DFT results

## InAlVF6 (P312)
r2SCAN+U and HSE06 results
longitudinal piezoelectric e constant maximised over direction: 0.12 C/m2
longitudinal piezoelectric d constant maximised over direction: 3.6 pC/N
maximum shear piezoelectric coefficient d: 7.2 pC/N
magnitude of the hydrostatic piezoelectric coefficient d_h: 0.0 pC/N
largest longitudinal piezoelectric voltage constant: 52.2 mV m/N
highest electromechanical coupling constant K² (thickness mode): 0.3 %

## MnTi3V2(PO4)6 (R3)
r2SCAN+U and HSE06 results
longitudinal piezoelectric e constant maximised over direction: 0.68 C/m2
longitudinal piezoelectric d constant maximised over direction: 4.4 pC/N
maximum shear piezoelectric coefficient d: 4.0 pC/N
magnitude of the hydrostatic piezoelectric coefficient d_h: 3.3 pC/N
largest longitudinal piezoelectric voltage constant: 43.2 mV m/N
highest electromechanical coupling constant K² (thickness mode): 2.6 %

## Ni2ScAsO6 (R3)
r2SCAN+U and HSE06 results
longitudinal piezoelectric e constant maximised over direction: 0.93 C/m2
longitudinal piezoelectric d constant maximised over direction: 3.5 pC/N
maximum shear piezoelectric coefficient d: 6.7 pC/N
magnitude of the hydrostatic piezoelectric coefficient d_h: 1.7 pC/N
largest longitudinal piezoelectric voltage constant: 30.5 mV m/N
highest electromechanical coupling constant K² (thickness mode): 2.1 %

## BaNbO2N (P4mm)
DFT (r2SCAN) results
longitudinal piezoelectric e constant maximised over direction: 2.83 C/m2
longitudinal piezoelectric d constant maximised over direction: 62.2 pC/N
maximum shear piezoelectric coefficient d: 52.8 pC/N
magnitude of the hydrostatic piezoelectric coefficient d_h: 38.7 pC/N
largest longitudinal piezoelectric voltage constant: 208 mV m/N
highest electromechanical coupling constant K² (thickness mode): 42.6 %

## NiNaIO6 (P312)
DFT (r2SCAN) results
longitudinal piezoelectric e constant maximised over direction: 0.26 C/m2
longitudinal piezoelectric d constant maximised over direction: 1.8 pC/N
maximum shear piezoelectric coefficient d: 3.5 pC/N
magnitude of the hydrostatic piezoelectric coefficient d_h: 0.0 pC/N
largest longitudinal piezoelectric voltage constant: 18.7 mV m/N
highest electromechanical coupling constant K² (thickness mode): 0.3 %

## half-Heusler NiTmSb
DFT (r2SCAN) results
longitudinal piezoelectric e constant maximised over direction: 0.36 C/m2
longitudinal piezoelectric d constant maximised over direction: 3.0 pC/N
maximum shear piezoelectric coefficient d: 5.2 pC/N
magnitude of the hydrostatic piezoelectric coefficient d_h: 0.0 pC/N
largest longitudinal piezoelectric voltage constant: 17.2 mV m/N
highest electromechanical coupling constant K² (thickness mode): 0.4 %

## zinc succinate (C2)
DFT (r2SCAN) results
longitudinal piezoelectric e constant maximised over direction: 0.40 C/m2
magnitude of the hydrostatic piezoelectric coefficient d_h: 9.3 pC/N
highest electromechanical coupling constant K² (thickness mode): 6.7 %
square of the largest thickness-shear coupling factor k: 11.9 %
maximum e_31,f of a clamped film: 0.12 C/m2
(e_31,f²/ε)_max: 0.38 GPa

## VTiSc2O6 (R3)
r2SCAN+U and HSE06 results
longitudinal piezoelectric e constant maximised over direction: 1.09 C/m2
longitudinal piezoelectric d constant maximised over direction: 4.8 pC/N
maximum shear piezoelectric coefficient d: 4.3 pC/N
magnitude of the hydrostatic piezoelectric coefficient d_h: 3.5 pC/N
largest longitudinal piezoelectric voltage constant: 26.7 mV m/N
highest electromechanical coupling constant K² (thickness mode): 2.6 %